Computed values

| Compound | Space group | System | Theory | Result |
|---|---|---|---|---|
| Cd₂Ca₂As₂Te | R3̄m | - | HSE06+D3 | E_f -1.05 eV/atom |
| Nb₂AlN₃ | P6₃/mmc | (101̄2) surface | r2SCAN | work function Φ 4.81 eV |